{"formula": "LaOH", "sg": "R-3m", "case": "constrained to the AcOH lattice", "xc": "RS-DDH", "theoretical band gap [eV]": 4.74}
{"formula": "Al2ZnHf", "sg": "I4/mmm", "xc": "PBEsol", "bulk modulus K [GPa]": 109}
{"formula": "ordered Ba0.25Sr0.75CuSb", "sg": "C2/m", "xc": "LDA", "density of states within about 0.4 eV of the Fermi energy [states/eV per atom]": 0.221}
{"formula": "VTa2GeSi5", "sg": "C2", "xc": "r2SCAN", "V/N [Å³/atom]": 14.1}